First-principles data

Within HSEsol, Fe2As (P4/nmm) is found to have a μ_spin(Fe) of 3.05 μ_B. Measurements on Fe2As (P4/nmm) find an ordered moment of 1.28 μB (for Fe, 290 K, Fe I site). chalcopyrite silver indium ditelluride was studied in revTPSS, where its formation energy equals -0.18 eV per atom. Experimentally, AgInTe2 (I-42d) has a formation enthalpy of -123 kJ/mol. Within AM05, LaCu2 (P6/mmm) is found to have a formation energy of -0.15 eV per atom. Within HSEsol, chalcopyrite CdGeAs2 (I-42d) is found to have a volume per atom of 24.5 Å3/atom.